Q: What does PET-OMat-S (machine-learned potential) give for trigonal Ru$_2$AgCu$_5$ (space group P3m1)?
A: The compression modulus is 164 GPa.

Task: estimate the PET-OMat-S (machine-learned potential) result for Ba2RhPdSn4 (space group Amm2).
Answer: compression modulus 49 GPa

Task: estimate the vdW-DF2 result for tetragonal Sr$_2$PdCd (space group P4/mmm).
Answer: compression modulus 30 GPa

Task: estimate the DFT (r2SCAN) result for Zr6MoCu (space group Pmmm).
Answer: compression modulus 106 GPa

Q: What does DFT (PBEsol) give for hexagonal SrAg$_4$Zn (space group P$\bar{6}$m2)?
A: The compression modulus is 76 GPa.

Task: estimate the SG4 result for cubic HfNbMnFe (space group F$\bar{4}$3m).
Answer: compression modulus 211 GPa

Q: What does MACE-MPA-0 (machine-learned potential) give for HgBe3S3Te (space group P3m1)?
A: The compression modulus is 75 GPa.

Task: estimate the DFT (PBEsol) result for fluorite TiO$_2$.
Answer: compression modulus 270 GPa
When TiO2 (rutile, P42/mnm) is measured, the bulk modulus is 213.6 GPa (single crystal, 298 K, isothermal, ultrasonic).

Task: estimate the HISS result for α-NbO$_2$ (space group I4$_1$/a).
Answer: compression modulus 263 GPa
Measurements on it find a bulk modulus of 234.19 GPa (tetragonal, 296 K, isothermal, Hill average from single-crystal constants, ultrasonic pulse).

Q: What does DFT (PBEsol) give for monoclinic La$_3$Al$_{15}$Si$_5$O$_{37}$ (space group Cc) (remark: doubtful: the cell isn't fully relaxed)?
A: The compression modulus is 107 GPa.

Task: estimate the DFT (PBEsol) result for tetragonal Ba$_2$RuZnN (space group P4/mmm).
Answer: compression modulus 63 GPa

Q: What does DFT (r2SCAN) give for tetragonal Y$_2$Mn$_3$NiSi$_4$ (space group P$\bar{4}$m2) (remark: doubtful)?
A: The compression modulus is 122 GPa.